DFT results

Pb2MnGa2O6 (R-3m) (at 5 GPa) was studied in r²SCAN, where its electronic density of states near the Fermi level (within about 0.4 eV) equals 0.254 states/eV per atom, its spin polarization near EF equals 62.58 % and its largest on-site spin moment equals 4.169 Bohr magnetons. ReW3S4Se4 (Imm2) was studied in MS0, where its electronic density of states near the Fermi level (within about 0.4 eV) equals 0.200 states/eV per atom. Within LDA, SnSi5 (P3m1) is found to have an electronic density of states near the Fermi level (within about 0.4 eV) of 0.108 states/eV per atom. Within r²SCAN, Ti4RuFe3 (I4/mmm) (I4/mmm order with 50% unlike pairs) is found to have an electronic density of states near the Fermi level (within about 0.4 eV) of 0.304 states/eV per atom and an energy relative to the P4/mmm ordering of 1.792 meV per atom. Within HSE06, In5Ga3As8 (C2/m) (remark: doubtful) is found to have an electronic density of states near the Fermi level (within about 0.4 eV) of 0.398 states/eV per atom. WTiSn2Se8 (C2/m) was studied in r²SCAN (remark: doubtful: the average over energy may be far from the value at the Fermi level itself, and can even change the other way), where its electronic density of states near the Fermi level (within about 0.4 eV) equals 0.456 states/eV per atom. Within BLYP, CoN2 (P21/c) (on the lattice of IrN2) is found to have an electronic density of states near the Fermi level (within about 0.4 eV) of 0.658 states/eV per atom, a spin polarization near EF of -33.14 % and a largest on-site spin moment of 0.769 Bohr magnetons. Within HSE06, La4Zn4Al3In (Pm) (-0.75% uniaxial strain along [100]) is found to have an electronic density of states near the Fermi level (within about 0.4 eV) of 0.440 states/eV per atom, an E_strained − E_unstrained of 0.359 meV per atom and a σ_uniaxial (tensile > 0) of -0.689 GPa. Within HSE12s, LaCu3O4 (Pm-3n) is found to have an electronic density of states near the Fermi level (within about 0.4 eV) of 0.326 states/eV per atom. Within v2-sregTM, Cd4MnPd5 (P4/mmm) (no spin) is found to have an electronic density of states near the Fermi level (within about 0.4 eV) of 0.703 states/eV per atom. Sn2C11Si (R3m) was studied in SOGGA (remark: doubtful), where its electronic density of states near the Fermi level (within about 0.4 eV) equals 0.073 states/eV per atom. NiPtAg4Cu10 (Pm) (+1.5% uniaxial strain along [001]) was studied in HSE06, where its electronic density of states near the Fermi level (within about 0.4 eV) equals 0.263 states/eV per atom. Cu3SbS4 (Amm2) (Imm2 order) was studied in GGA-PBEsol (remark: doubtful: a label or description may not fit the structure that was computed), where its electronic density of states near the Fermi level (within about 0.4 eV) equals 0.503 states/eV per atom and its energy relative to the P-43m ordering equals 38.46 meV per atom. Within MS-PBEl, CaV2S4 (Pnma) (remark: doubtful: the average over energy may be far from the value at the Fermi level itself, and can even change the other way) is found to have an electronic density of states near the Fermi level (within about 0.4 eV) of 0.285 states/eV per atom. Ti2TaNbCo12 (P4/mmm) (+1.6% uniaxial strain along [100]) was studied in GGA-PBEsol, where its electronic density of states near the Fermi level (within about 0.4 eV) equals 1.264 states/eV per atom, its E_strained − E_unstrained equals 1.920 meV per atom and its σ_uniaxial (tensile > 0) equals 3.609 GPa. Ni2Cu4Al9 (P-3m1) (at 20 GPa) was studied in r²SCAN, where its electronic density of states near the Fermi level (within about 0.4 eV) equals 0.193 states/eV per atom. Within r²SCAN, Ga6As3Sb2Bi (C2/m) (on the lattice of Sc6As3Sb2Bi) is found to have an electronic density of states near the Fermi level (within about 0.4 eV) of 0.475 states/eV per atom. La4AgZn2Al (C2) was studied in BEEF-vdW, where its electronic density of states near the Fermi level (within about 0.4 eV) equals 0.951 states/eV per atom. Within r²SCAN, Ta8NiC4S8 (R-3m) is found to have an electronic density of states near the Fermi level (within about 0.4 eV) of 0.257 states/eV per atom, a spin polarization near EF of -14.37 % and a largest on-site spin moment of 1.175 Bohr magnetons. Within HSE06, Ni9AuSn2 (P-3m1) is found to have an electronic density of states near the Fermi level (within about 0.4 eV) of 0.569 states/eV per atom. La6TiNbBi10 (P-31m) (+0.5% biaxial strain in the (0001) plane) was studied in GGA-PBEsol, where its electronic density of states near the Fermi level (within about 0.4 eV) equals 0.580 states/eV per atom and its average in-plane stress (σxx + σyy)/2 (tensile > 0) equals 0.469 GPa. Within HSE06, Co2Si3 (P-4c2) is found to have an electronic density of states near the Fermi level (within about 0.4 eV) of 0.365 states/eV per atom. In3B3N4P2 (P3m1) was studied in LDA, where its electronic density of states near the Fermi level (within about 0.4 eV) equals 0.141 states/eV per atom. RuPtAl2 (Fmm2) was studied in GGA-PBEsol, where its electronic density of states near the Fermi level (within about 0.4 eV) equals 0.245 states/eV per atom and its E − E(P4/mmm order, 67% unlike pairs) equals 28.64 meV per atom.